With r²SCAN, we obtain for monoclinic HfO2 (P21/c) (remark: doubtful: two programs disagree under PBEsol) a mean distance to the nearest neighbour of 2.066 Å and a shortest distance from O to its first shell of neighbours of 2.034 Å.
With r²SCAN, we obtain for RhCu5 (Cmmm, no. 65) (under +5.4% shear between [100] and [001]) a mean distance to the nearest neighbour of 2.506 Å, a shortest distance from Rh to its first shell of neighbours of 2.519 Å and a longest distance from Rh to its first shell of neighbours of 2.659 Å.
With r²SCAN, we obtain for K2ScInO4 (P2/m, no. 10) (in the unit cell of K2TlInO4) a mean distance to the nearest neighbour of 2.350 Å and a mean distance from the Sc site to its 6 nearest neighbours of 2.206 Å.
With r²SCAN, we obtain for KLiPdF6 (P312, no. 149) (in the unit cell of RbLiPdF6) a mean distance to the nearest neighbour of 2.031 Å and a mean distance from the K site to its 6 nearest neighbours of 2.758 Å.
Calculations on V3IrGeSi3 (R3, no. 146) (in the unit cell of Co3IrGeSi3) with r²SCAN yield a mean distance to the nearest neighbour of 2.323 Å and a mean distance from the V site to its 13 nearest neighbours of 2.587 Å.
With r²SCAN, we obtain for Mg3ZnSTe3 (R3m) (on the lattice of Cd3ZnSTe3) a mean distance to the nearest neighbour of 2.653 Å and a mean distance from the Mg site to its 4 nearest neighbours of 2.729 Å.
Calculations on Cu2CdSiSe4 (Pmn21, no. 31) (under +6.75% shear between [100] and [001]) with HSE06 yield a mean distance to the nearest neighbour of 2.369 Å, a shortest distance from Cu to its first shell of neighbours of 2.418 Å and a longest distance from Cu to its first shell of neighbours of 2.478 Å.
Calculations on MgZn6In (P-6m2, no. 187) (in the unit cell of MgCu6In) with r²SCAN yield a mean distance to the nearest neighbour of 2.601 Å and a mean distance from the Zn site to its 12 nearest neighbours of 2.662 Å.
With r²SCAN, we obtain for W7Ge (Pm-3, no. 200) (in the unit cell of V7Ge) a mean distance to the nearest neighbour of 2.427 Å and a mean distance from the W site to its first shell of neighbours of 2.742 Å.
Calculations on BeZn2CdTe4 (P-42m, no. 111) (in the unit cell of BeMgZn2Te4) with r²SCAN yield a mean distance to the nearest neighbour of 2.564 Å and a mean distance from the Cd site to its 4 nearest neighbours of 2.778 Å.
Calculations on K3TaS2Se2 (Fmm2, no. 42) (in the unit cell of Rb3TaS2Se2) with r²SCAN yield a mean distance to the nearest neighbour of 2.701 Å and a mean distance from the K site to its 6 nearest neighbours of 3.483 Å.
Calculations on LaAg2Pt3 (Cmmm, no. 65) (in the unit cell of LaRh2Pt3) with r²SCAN yield a mean distance to the nearest neighbour of 2.715 Å and a mean distance from the Ag site to its 8 nearest neighbours of 2.685 Å.
Calculations on K2NiCl4 (P4/mmm, no. 123) (in the unit cell of K2PtCl4) with r²SCAN yield a mean distance to the nearest neighbour of 2.493 Å and a mean distance from the Ni site to its 4 nearest neighbours of 2.195 Å.
With PBEsol, we obtain for Li3N (Pm-3m) (+3% uniaxial strain along [001], other dimensions held) a mean distance to the nearest neighbour of 1.943 Å, a shortest distance from Li to its first shell of neighbours of 1.928 Å and a longest distance from Li to its first shell of neighbours of 1.986 Å.
Calculations on CuAgB2S4 (I-4, no. 82) (+2.4% equibiaxial strain in (100), other strain components zero) with HSE06 yield a mean distance to the nearest neighbour of 2.089 Å, a shortest distance from S to its first shell of neighbours of 1.961 Å and a longest distance from S to its first shell of neighbours of 1.987 Å.
With HSE06, we obtain for PbCdSSe (P63mc) (on the lattice of HgCdSSe) a mean distance to the nearest neighbour of 2.524 Å and a mean distance from the Pb site to its 4 nearest neighbours of 2.715 Å.
With r²SCAN, we obtain for MnPt8 (I4/mmm, no. 139) (under +4.5% shear between [100] and [001]) a mean distance to the nearest neighbour of 2.713 Å, a shortest distance from Pt to its first shell of neighbours of 2.705 Å and a longest distance from Pt to its first shell of neighbours of 2.877 Å.
Calculations on Be4S3O (P-43m) (on the lattice of Be4Se3O) with r²SCAN yield a mean distance to the nearest neighbour of 1.983 Å and a mean distance from the S site to its 4 nearest neighbours of 2.180 Å.
With PBEsol, we obtain for YZnP (P-6m2, no. 187) (in the unit cell of YCuP) a mean distance to the nearest neighbour of 2.490 Å and a mean distance from the Zn site to its 3 nearest neighbours of 2.248 Å.
Calculations on HfMnCuRh (F-43m) (on the lattice of HfMnIrRh) with r²SCAN yield a mean distance to the nearest neighbour of 2.737 Å and a mean distance from the Cu site to its 8 nearest neighbours of 2.737 Å.
Calculations on ZrRh2Zn (Fm-3m, no. 225) (in the unit cell of TiRh2Zn) with r²SCAN yield a mean distance to the nearest neighbour of 2.618 Å and a mean distance from the Zr site to its 8 nearest neighbours of 2.618 Å.
With r²SCAN, we obtain for MnCu2Al (Fm-3m, no. 225) (in the unit cell of MnNi2Al) a mean distance to the nearest neighbour of 2.496 Å and a mean distance from the Cu site to its 8 nearest neighbours of 2.496 Å.
Calculations on NaLi2As (Fm-3m, no. 225) (in the unit cell of NaLi2Sb) with r²SCAN yield a mean distance to the nearest neighbour of 2.945 Å and a mean distance from the As site to its 8 nearest neighbours of 2.945 Å.
With HSE06, we obtain for Mg2SeTe (P4/mmm, no. 123) (under +2.25% shear between [100] and [001]) a mean distance to the nearest neighbour of 2.848 Å, a shortest distance from Te to its first shell of neighbours of 2.848 Å and a longest distance from Te to its first shell of neighbours of 2.859 Å.